Calculated properties

Formula & System & Functional & Remark & Result \\
\hline
Si(100)-(2×1), with one NH2 and one H on each dimer, and every NH2 on the same side of the row & band of the Si-H stretch of SiH bonded to three Si (one mode per cell) at the reacting site after the step N-H* + Hf(NEtMe)4 → N-Hf(NEtMe)3* + HNEtMe, 1.2 nm² cell & rev-vdW-DF2 & the product may have lower forms & harmonic wavenumber 2102 cm-1 \\
hafnon (HfSiO$_4$) & phosphorus-on-silicon substitution adjacent to a phosphorus-on-silicon substitution (PSi–PSi), charge 0, atom: P with 4 O at 1.54 to 1.55 Å, part of the defect & HSE06 ΔSCF on r2SCAN geometries & such values missed their lab check, which had only other elements & core-level P 2p binding-energy shift (relative to P on Si's site at charge +1) -0.29 eV \\